Computed values

We ran HSE06 on kesterite Ag2ZnSnTe4 and found that its calculated energy gap is 0.90 eV.

When HfSnO4 (space group Cmmm) is calculated with HSEsol, the calculated energy gap is 4.20 eV.

When Sr3Sb4O12 (space group Im-3m) is calculated with r²SCAN, the calculated energy gap is 0.00 eV.

When MgVF5 (space group C2/c) is calculated with HSE06, the calculated energy gap is 3.51 eV.

When BaGa2GeS6 (space group P1) is calculated with HSE06, the calculated energy gap is 3.85 eV. Measurements on BaGa2GeS6 (trigonal, R3) find a band gap of 3.23 eV.

We ran HSE06 on YPdF6 (space group P-1) and found that its calculated energy gap is 2.85 eV.

When Sr4ZrTi3O12 (space group I4mm) is calculated with HSE06, the calculated energy gap is 3.69 eV.

When AlS (aluminium monosulfide) (space group P63/mmc) is calculated with HSE06, the calculated energy gap is 2.26 eV.

We ran HSE06 on Cu3TaSe2S2 (space group Cmm2) and found that its calculated energy gap is 2.66 eV.

We ran HSE06+D3 on P4O3 (space group Pnma) and found that its calculated energy gap is 2.94 eV.

We ran HSE06 on KSi2O3N (space group P6322) and found that its calculated energy gap is 5.59 eV.

When ordered Mg0.5Zn0.5O (space group Pmc21) is calculated with HSE06, the calculated energy gap is 3.84 eV. As measured, Mg0.5Zn0.5O (alloy) has a band gap of 4.5 eV (film).